DFT-PBE run on ScGa2AlO6 (R3, No. 146), Zn dopant on an Al site (Zn_Al), 1 of 4 replaced finished: total spin moment ms of the cell = 0.999 μ_B, largest atomic spin magnetic moment = 0.083 μ_B
PW91 run on CuAs2 (Pnnm, No. 58), (100) surface plane, t_film = 7.1 Å finished: density of states within about 0.2 eV of the Fermi energy = 0.352 states/eV per atom
rSCAN run on ordered Hf0.5Ti0.5O2 (P21212, No. 18), (010) surface plane, t_film = 7.6 Å finished: electron affinity = 3.93 eV
GFN1-xTB (tight binding) run on alpha-Sn (Fd-3m) finished: compression modulus = 59 GPa [experimental value: bulk modulus 42.6 GPa (α (diamond cubic))]